Compound	System	Functional	Remark	Result
AlAs (F-43m) with Ge on 3.12% of the As sites (6.8×10²⁰ cm⁻³)	periodic array of neutral dopants, at the undoped r2SCAN lattice, no spin-orbit coupling	HSE06 on r2SCAN geometries	not checked against measurements	number of valence-band holes per acceptor 1; computed intrinsic band gap of the host material 2.086 eV
Zn-doped InSb (F-43m, 4.5×10²⁰ cm⁻³, 3.12% of In sites substituted)	periodic impurity array (q = 0), undoped r2SCAN+rVV10 latt. params., w/o SOC	TASK on r2SCAN geometries	not checked against measurements	number of valence-band holes per acceptor 1
SiGe (F-43m) with V on 3.12% of the Ge sites (7.3×10²⁰ cm⁻³)	ordered alloy, periodic array of neutral dopants, at the undoped r2SCAN lattice, no spin-orbit coupling	TASK on r2SCAN geometries	not checked against measurements	number of valence-band holes per acceptor 1
GaP (F-43m) with Mg on 6.25% of the Ga sites (1.5×10²¹ cm⁻³)	periodic array of neutral dopants, at the undoped r2SCAN lattice, no spin-orbit coupling	HSE06 on r2SCAN geometries	not checked against measurements	number of valence-band holes per acceptor 1; computed intrinsic band gap of the host material 2.263 eV
C-doped AlSb (F-43m, 5.4×10²⁰ cm⁻³, 3.12% of Sb sites substituted)	periodic impurity array (q = 0), undoped r2SCAN+rVV10 latt. params., w/o SOC	TASK on r2SCAN geometries	not checked against measurements	number of valence-band holes per acceptor 1
InAs (F-43m) with Ca on 3.12% of the In sites (5.6×10²⁰ cm⁻³)	periodic array of neutral dopants, at the undoped r2SCAN+rVV10 lattice, no spin-orbit coupling	r²SCAN	not checked against measurements	number of valence-band holes per acceptor 1
thallium-doped Si3Ge (P-4m2) containing 7.5×10²⁰ cm⁻³ of substitutional Tl_Si (2.08% of that sublattice)	ordered alloy, periodic neutral dopants, site beside 2 Si and 2 Ge, undoped r2SCAN lattice, site symmetry mm2, no SOC	HSE06 on r2SCAN geometries	not checked against measurements; another form is close in energy, and other methods may prefer it	number of valence-band holes per acceptor 1
ZnSe (F-43m) with Na on 6.25% of the Zn sites (1.4×10²¹ cm⁻³)	periodic array of neutral dopants, at the undoped r2SCAN lattice, no spin-orbit coupling	r²SCAN	not checked against measurements	number of valence-band holes per acceptor 1
GaSb (F-43m) with Be on 6.25% of the Ga sites (1.1×10²¹ cm⁻³)	periodic array of neutral dopants, at the undoped r2SCAN+rVV10 lattice, no spin-orbit coupling	TASK on r2SCAN geometries	not checked against measurements	number of valence-band holes per acceptor 1